First-principles data

Task: estimate the harmonic transition-state theory on RPBE//rev-vdW-DF2 result for IrF3(ads) → IrF2(ads) + F(ads) on Si-terminated IrSi(011) (axes b < a < c) (remark: further bonds break past the saddle).
Answer: log10 k_fwd (s⁻¹) at 200 °C 12.2, log10 k_fwd (s⁻¹) at 300 °C 12.4, log10 k_fwd (s⁻¹) at 400 °C 12.5 and lg(k_rev/s⁻¹) at 300 °C, site-normalised, unit coverages 1.1

Q: What does harmonic transition-state theory on RPBE//rev-vdW-DF2 give for SiClOC(CH3)(CHC(CH3)(O))* → SiOC(CH3)(CHC(CH3)(O))* + Cl* on the Si-terminated (011) surface of MnP-type RhSi (b < a < c)?
A: The log10 k_fwd (s⁻¹) at 200 °C is 8.8, the log10 k_fwd (s⁻¹) at 300 °C is 9.5, the log10 k_fwd (s⁻¹) at 400 °C is 10.0 and the lg(k_rev/s⁻¹) at 300 °C, site-normalised, unit coverages is 11.8.

Task: estimate the harmonic transition-state theory on r2SCAN+rVV10//rev-vdW-DF2 result for the reaction C2H6* → C2H5* + H* on Ru/Si-terminated CsCl-type RuSi(110) (remark: the same calculation in rev-vdW-DF2 missed its lab check on barriers).
Answer: log10 k_fwd (s⁻¹) at 200 °C 1.9, log10 k_fwd (s⁻¹) at 300 °C 3.6, log10 k_fwd (s⁻¹) at 400 °C 4.8, lg(k_rev/s⁻¹) at 300 °C, site-normalised, unit coverages 8.9 and log10 of the probability of reaction per surface impingement from the gas at 300 °C -8.1

Task: estimate the harmonic transition-state theory on optB88-vdW//rev-vdW-DF2 result for the CHCHCHCHC* fragmentation step giving CHCHCHC* + CH* on a RhAl(110) slab with an Al/Rh mixed termination (remark: the same calculation in rev-vdW-DF2 missed its lab check on barriers).
Answer: log10 k_fwd (s⁻¹) at 200 °C -3.1, log10 k_fwd (s⁻¹) at 300 °C -0.3, log10 k_fwd (s⁻¹) at 400 °C 1.6 and lg(k_rev/s⁻¹) at 300 °C, site-normalised, unit coverages 4.6

Q: What does harmonic transition-state theory on optB88-vdW//rev-vdW-DF2 give for the elementary step SiF3* + * → SiF2* + F* on Ir(211) (remark: the same calculation in rev-vdW-DF2 missed its lab check on barriers)?
A: The log10 k_fwd (s⁻¹) at 200 °C is 1.1, the log10 k_fwd (s⁻¹) at 300 °C is 3.0, the log10 k_fwd (s⁻¹) at 400 °C is 4.4 and the lg(k_rev/s⁻¹) at 300 °C, site-normalised, unit coverages is 7.1.

Q: What does harmonic transition-state theory on RPBE//rev-vdW-DF2 give for the reaction Ti(CH3CH(CH3)O)4* + H* → Ti(CH3CH(CH3)O)3* + CH3CH(CH3)OH* on Si-terminated C54-TiSi2(111) (remark: the saddle is only one stage's, and another may be higher; DFT didn't follow the whole path)?
A: The log₁₀(k1/s⁻¹), forward step, per site with θ = 1 for each adsorbed reactant, T = 200 °C is -3.2, the log₁₀(k1/s⁻¹), forward step, per site with θ = 1 for each adsorbed reactant, T = 300 °C is -0.2, the log₁₀(k1/s⁻¹), forward step, per site with θ = 1 for each adsorbed reactant, T = 400 °C is 1.9 and the lg(k_rev/s⁻¹) at 300 °C, site-normalised, unit coverages is -1.1.

Q: What does harmonic transition-state theory on optB88-vdW//rev-vdW-DF2 give for the Al(CH2CHCH2)(C2H5)2* fragmentation step giving Al(CH2CHCH2)(C2H5)* + C2H5* on a NiAl(110) slab with an Al/Ni mixed termination (remark: the same calculation in rev-vdW-DF2 missed its lab check on barriers)?
A: The log10 k_fwd (s⁻¹) at 200 °C is 8.1, the log10 k_fwd (s⁻¹) at 300 °C is 8.8, the log10 k_fwd (s⁻¹) at 400 °C is 9.3, the lg(k_rev/s⁻¹) at 300 °C, site-normalised, unit coverages is 8.1 and the log10 of the probability of reaction per surface impingement from the gas at 300 °C is 0.0.

Task: estimate the harmonic transition-state theory on RPBE//rev-vdW-DF2 result for CHCCHCC* → CCCHCC* + H* on Al/Co-terminated CoAl(110).
Answer: log10 k_fwd (s⁻¹) at 200 °C 3.0, log10 k_fwd (s⁻¹) at 300 °C 4.8, log10 k_fwd (s⁻¹) at 400 °C 6.1 and lg(k_rev/s⁻¹) at 300 °C, site-normalised, unit coverages 5.6